{"formula": "ordered Sn0.375Ge0.625", "sg": "Fmm2", "case": "antimony substitutional on germanium (SbGe) (site 2 of 3), 1 in 20", "xc": "BEEF-vdW", "electronic DOS in a window of about ±0.4 eV centered on the Fermi energy [states/eV per atom]": 0.138}